Simulation summary

At the DFT-r2SCAN level, Ir₄In₃Pb₃ (P2/m, #10) (SL with (m, n) = (1, 1)) shows a mean separation ⟨d⟩ between indium and its 6 closest neighbors of 2.864 angstrom and a mean separation ⟨d⟩ between lead and its 6 closest neighbors of 2.870 angstrom.

At the DFT-r2SCAN level, Ni4In3Sn3 (P2/c) (2 + 2 superlattice) shows a mean separation ⟨d⟩ between indium and its 6 closest neighbors of 2.757 angstrom and a mean separation ⟨d⟩ between tin and its 6 closest neighbors of 2.709 angstrom.